We ran B2GP-PLYP-D3(BJ)//ωB97X-D3(BJ) on gaseous Ga(NH3) (name: amminegallium) (remark: not checked against measurements) and found that its ionisation energy (vertical) is 4.93 eV, its adiabatic IE is 4.94 eV, its electron affinity (adiabatic, anion in loosely held pieces) is 0.01 eV and its VDE of the anionic complex of weakly interacting fragments is 0.35 eV.

We ran PBE0-D3(BJ)//ωB97X-D3(BJ) on gaseous HfCl2(NEt2) (name: dichloro(diethylamido)hafnium) (remark: not checked against measurements) and found that its ionisation energy (vertical) is 6.90 eV, its adiabatic ionization potential with rearrangement of the cation is 6.28 eV, its EA (vertical) is 0.64 eV, its adiabatic electron affinity is 0.70 eV and its vertical electron detachment energy of the anion is 0.91 eV.

When gaseous HfO(OH) (name: hydroxooxohafnium) is calculated with B2GP-PLYP-D3(BJ)//ωB97X-D3(BJ) (remark: not checked against measurements), the ionisation energy (vertical) is 7.33 eV, the adiabatic IE is 7.26 eV, the EA (vertical) is 1.46 eV, the adiabatic electron affinity is 1.52 eV and the vertical electron detachment energy of the anion is 1.57 eV.

We ran B2GP-PLYP-D3(BJ)//ωB97X-D3(BJ) on gaseous Sb(SiH3)3 (name: tris(silyl)antimony) (remark: not checked against measurements) and found that its ionisation energy (vertical) is 8.86 eV, its adiabatic IE is 7.80 eV, its adiabatic electron affinity is 0.17 eV and its vertical electron detachment energy of the anion is 1.41 eV.

When gaseous RhCp(CO)(SMe2) (name: carbonyl(cyclopentadienyl)(dimethyl sulfide)rhodium) is calculated with r²SCAN-D4//ωB97X-D3(BJ) (remark: not checked against measurements), the ionisation energy (vertical) is 6.56 eV, the adiabatic IE is 6.38 eV, the adiabatic electron affinity is 0.13 eV and the vertical electron detachment energy of the anion is 0.85 eV.

We ran ωB97M-V//ωB97X-D3(BJ) on gaseous MoCl2(OMe) (name: dichloro(methoxo)molybdenum) (remark: not checked against measurements) and found that its ionisation energy (vertical) is 8.76 eV, its adiabatic IE is 8.07 eV, its EA (vertical) is 1.12 eV, its adiabatic electron affinity is 1.72 eV and its vertical electron detachment energy of the anion is 2.64 eV.

When gaseous ZrH3(SH) (name: trihydrido(sulfanyl)zirconium) is calculated with r²SCAN-D4//ωB97X-D3(BJ) (remark: not checked against measurements), the ionisation energy (vertical) is 9.98 eV, the adiabatic ionization potential with rearrangement of the cation is 7.97 eV, the EA (vertical) is 0.74 eV, the adiabatic electron affinity is 1.19 eV and the vertical electron detachment energy of the anion is 1.37 eV.

When gaseous CoCl2(OH2) (name: aquadichlorocobalt) is calculated with PBE0-D3(BJ)//ωB97X-D3(BJ) (remark: not checked against measurements), the ionisation energy (vertical) is 9.64 eV, the adiabatic IE is 9.29 eV, the EA (vertical) is 1.46 eV, the electron affinity (adiabatic, anion in loosely held pieces) is 2.10 eV and the VDE of the anionic complex of weakly interacting fragments is 3.00 eV.

When gaseous AlMe2(OCH2CF3) (name: dimethyl(2,2,2-trifluoroethoxo)aluminium) is calculated with B2GP-PLYP-D3(BJ)//ωB97X-D3(BJ) (remark: not checked against measurements), the ionisation energy (vertical) is 10.05 eV, the adiabatic ionization potential with rearrangement of the cation is 8.84 eV, the adiabatic electron affinity is 0.18 eV and the vertical electron detachment energy of the anion is 1.12 eV.

When gaseous Pb(OH)2 (name: dihydroxolead) is calculated with B2GP-PLYP-D3(BJ)//ωB97X-D3(BJ) (remark: not checked against measurements), the ionisation energy (vertical) is 10.09 eV, the adiabatic IE is 9.56 eV, the EA (vertical) is 0.42 eV, the adiabatic electron affinity is 0.69 eV and the vertical electron detachment energy of the anion is 0.95 eV.

When gaseous AlEt3 (name: triethylaluminium) is calculated with B2GP-PLYP-D3(BJ)//ωB97X-D3(BJ), the ionisation energy (vertical) is 8.95 eV and the adiabatic IE is 8.16 eV.

When gaseous GeMe3(O2CH) (name: (formato)trimethylgermane) is calculated with PBE0-D3(BJ)//ωB97X-D3(BJ) (remark: not checked against measurements), the ionisation energy (vertical) is 9.99 eV and the adiabatic IE is 9.03 eV.

We ran PBE0-D3(BJ)//ωB97X-D3(BJ) on gaseous BMe2(SiCl3) (name: dimethyl(trichlorosilyl)borane) (remark: not checked against measurements) and found that its ionisation energy (vertical) is 9.80 eV, its adiabatic IE is 8.95 eV, its EA (vertical) is 0.50 eV, its adiabatic electron affinity is 1.13 eV and its vertical electron detachment energy of the anion is 1.65 eV.

We ran ωB97M-V//ωB97X-D3(BJ) on gaseous HiPr-amd (name: N,N'-diisopropylacetamidine) and found that its ionisation energy (vertical) is 7.97 eV and its adiabatic IE is 7.61 eV.

When gaseous HOCO (name: hydroxyformyl radical) is calculated with CCSD(T)//ωB97X-D3(BJ) (remark: not checked against measurements), the ionisation energy (vertical) is 9.94 eV, the EA (vertical) is 0.91 eV and the vertical electron detachment energy of the anion is 2.06 eV.

We ran ωB97M-V//ωB97X-D3(BJ) on gaseous CCl (name: chloromethylidyne radical) (remark: not checked against measurements) and found that its ionisation energy (vertical) is 9.02 eV, its EA (vertical) is 0.86 eV and its vertical electron detachment energy of the anion is 1.56 eV.

When gaseous Ru(dmae)2 (name: bis(2-dimethylaminoethoxo)ruthenium) is calculated with PBE0-D3(BJ)//ωB97X-D3(BJ) (remark: not checked against measurements; a ground state's spin is unsure), the ionisation energy (vertical) is 5.82 eV, the adiabatic IE is 5.74 eV and the adiabatic electron affinity is 0.16 eV.

We ran ωB97M-V//ωB97X-D3(BJ) on gaseous GeHF (name: fluorogermylene) and found that its ionisation energy (vertical) is 9.94 eV.

When gaseous Si(NMe2)2(OMe) (name: bis(dimethylamido)(methoxo)silicon) is calculated with B2GP-PLYP-D3(BJ)//ωB97X-D3(BJ) (remark: not checked against measurements), the ionisation energy (vertical) is 6.67 eV, the adiabatic IE is 5.20 eV, the EA (vertical) is 0.20 eV, the adiabatic electron affinity is 0.98 eV and the vertical electron detachment energy of the anion is 1.89 eV.

When gaseous GeCl3(StBu) (name: (tert-butanethiolato)trichlorogermane) is calculated with r²SCAN-D4//ωB97X-D3(BJ) (remark: not checked against measurements), the ionisation energy (vertical) is 9.25 eV, the adiabatic IE is 8.89 eV, the EA (vertical) is 0.46 eV, the adiabatic electron affinity is 1.71 eV and the vertical electron detachment energy of the anion is 3.15 eV.

We ran PBE0-D3(BJ)//ωB97X-D3(BJ) on gaseous Ir(hfac)(CO)2 (name: dicarbonyl(hexafluoroacetylacetonato)iridium) (remark: not checked against measurements) and found that its ionisation energy (vertical) is 8.98 eV, its adiabatic IE is 8.80 eV, its EA (vertical) is 1.74 eV, its adiabatic electron affinity is 2.16 eV and its vertical electron detachment energy of the anion is 2.48 eV.

When gaseous GaMe2(OH) (name: hydroxodimethylgallium) is calculated with B2GP-PLYP-D3(BJ)//ωB97X-D3(BJ) (remark: not checked against measurements), the ionisation energy (vertical) is 9.96 eV and the adiabatic IE is 9.08 eV.

When gaseous VI4 (name: vanadium tetraiodide) is calculated with B2GP-PLYP-D3(BJ)//ωB97X-D3(BJ) (remark: not checked against measurements; the double hybrid and the other functionals disagree), the ionisation energy (vertical) is 6.56 eV and the adiabatic IE is 6.77 eV.

When gaseous AlOCl2 (name: dichlorooxoaluminium) is calculated with PBE0-D3(BJ)//ωB97X-D3(BJ) (remark: not checked against measurements), the ionisation energy (vertical) is 11.62 eV, the adiabatic ionization potential with rearrangement of the cation is 10.27 eV, the EA (vertical) is 2.95 eV, the adiabatic electron affinity is 3.45 eV and the vertical electron detachment energy of the anion is 3.93 eV.